## cubic Ca-Rh compound Ca8Rh (space group Fm-3m, no. 225), (1 1 1) surface, 19.1 Å slab
GGA-PBEsol results
remark: doubtful
DOS near E_F (about ±0.2 eV): 0.939 states/eV per atom

## hexagonal Zr-Ga compound Zr2Ga (space group P63/mmc, no. 194), (10-10) surface, 8.3 Å slab
r²SCAN+D3(BJ) results
remark: doubtful
DOS near E_F (about ±0.2 eV): 1.263 states/eV per atom

## tetragonal Sr-Pt-Zn compound SrPt2Zn4 (space group P42/mnm, no. 136), (0 0 1) surface, 10.3 Å slab
HISS results
DOS near E_F (about ±0.2 eV): 0.228 states/eV per atom

## tetragonal Pd-In compound PdIn2 (space group I4/mcm, no. 140)
r²SCAN+D3(BJ) results
remark: doubtful
DOS near E_F (about ±0.2 eV): 0.349 states/eV per atom

## hexagonal zirconium titanium germanide (ZrTiGe) (space group P-62m, no. 189)
r²SCAN results
DOS near E_F (about ±0.2 eV): 0.576 states/eV per atom

## rhombohedral scandium copper phosphide (ScCu4P2) (space group R-3m, no. 166), (11-20) surface, 9.8 Å slab
GGA-PBEsol results
DOS near E_F (about ±0.2 eV): 0.304 states/eV per atom

## ScVSb, (001) film, about 13 Å thick (on the ordered crystal's own axes)
HSE results
DOS near E_F (about ±0.2 eV): 0.436 states/eV per atom

## tetragonal Pt-Ag-Cu compound PtAgCu2 (space group I4/mmm, no. 139), (1 0 0) surface, 8.0 Å slab
HSE results
remark: doubtful
DOS near E_F (about ±0.2 eV): 0.263 states/eV per atom

## tetragonal CaCo2BP (space group I4mm, no. 107), (1 0 0) surface, 7.2 Å slab
v2-sregTM results
DOS near E_F (about ±0.2 eV): 0.523 states/eV per atom

## tetragonal UGeTe (space group I4/mmm, no. 139), (1 0 0) surface, 4.1 Å slab
r²SCAN results
DOS near E_F (about ±0.2 eV): 0.858 states/eV per atom
spin polarization P close to the Fermi level: 29.18 %
maximum local spin moment: 2.393 μ_B

## tetragonal gold germanide (Au8Ge) (space group I4/mmm, no. 139)
r²SCAN results
remark: doubtful
DOS near E_F (about ±0.2 eV): 0.293 states/eV per atom

## orthorhombic zirconium niobium carbide (ZrNb2C2) (space group Immm, no. 71)
rVV10 results
DOS near E_F (about ±0.2 eV): 0.323 states/eV per atom